Computed values

Crystal; Space group; System; Method; Result; lab value
Ba2SrGa3; P-1; -; r²SCAN+SOC; energy of mixing from BaGa and SrGa in the R-3m structure 2.182 meV/atom; -
Zn2GeO4; I-42d, No. 122; under 9 GPa pressure; HSE06; calculated band gap 4.09 eV; Zn2GeO4 (R-3) at ambient pressure: band gap 4.68 eV